{"formula": "molybdenum mononitride (MoN)", "sg": "Pnma", "case": "C bound to the Mo vacancy, C next to 1 N, host N displaced off the lattice sites", "xc": "r2SCAN+rVV10 on rescaled r2SCAN geometries", "remark": "not checked against measurements", "binding energy of interstitial carbon to the vacancy excluding ZPE (positive for attraction) [eV]": 0.85, "C–vacancy binding energy (relative to interstitial C, positive for attraction, with r2SCAN ZPE correction) [eV]": 0.83}